Calculated properties

compound; system; theory; remark; average Bader charge per Dy atom [e]; average Bader charge per Hf atom [e]; average Bader charge per Zr atom [e]; average Bader charge per O atom [e]
polar orthorhombic (Pca21) Hf0.5Zr0.5O2 with Dy on 18.8% of the cation sites and compensating vacancies on 4.69% of the O sites; stress-free, one quasi-random Hf13Zr13Dy6O61 cell; r2SCAN+rVV10; "the polar phase is strongly distorted; a more distorted form of the stress-free polar phase is lower"; 2.20; 2.72; 2.68; -1.37